Computed values

BN in F-43m, vanadium (V, which isn't a vacancy) on B's site, charge -1, spin 3/2, about C3v symmetry, nucleus: B with 4 N at 1.50 to 1.58 Å, 2.64 Å from the atom with the most spin, mean of 3 alike | r²SCAN on HSE06 geometries (remark: in a test radical the isotropic part was over 25% off the all-electron value) | isotropic component of the boron-11 hyperfine interaction: 4.67 MHz | b(¹¹B) (A∥ = a + 2b): 1.03 MHz
4H-silicon carbide, B_Si-S_C associate, 4H polytype, charge 0, spin 1/2, on the hexagonal site of C and the hexagonal site of Si, about Cs symmetry, nucleus: B with 3 C at 1.69 Å and 1 S at 2.09 Å, part of the defect, 3.61 Å from the atom with the most spin | r²SCAN on HSE06 geometries (remark: the cell is far too small for this state; sensitive to the k-mesh; in a test radical the isotropic part was over 25% off the all-electron value) | isotropic component of the boron-11 hyperfine interaction: 0.18 MHz | b(¹¹B) (A∥ = a + 2b): 0.13 MHz
hafnium silicate in I4₁/amd, B_Si-Si_Hf associate, charge 0, spin 1/2, about C1 symmetry, nucleus: B with 3 O at 1.38 to 1.39 Å, part of the defect, 3.07 Å from the atom with the most spin | HSE06 (remark: a lower, rearranged state exists; in a test radical the isotropic part was over 25% off the all-electron value) | isotropic component of the boron-11 hyperfine interaction: -0.10 MHz | b(¹¹B) (A∥ = a + 2b): 0.69 MHz
wurtzite AlN in P63mc, B on Al's site next to a vacancy of N, charge 0, spin 1/2, about Cs symmetry, nucleus: B with 3 N at 1.60 to 1.62 Å, part of the defect and with the most spin | PBEsol on HSE06 geometries | isotropic component of the boron-11 hyperfine interaction: 169 MHz | b(¹¹B) (A∥ = a + 2b): 27.0 MHz | CQ(¹¹B): -0.21 MHz | net spin within the atom's Voronoi cell: 0.457 electrons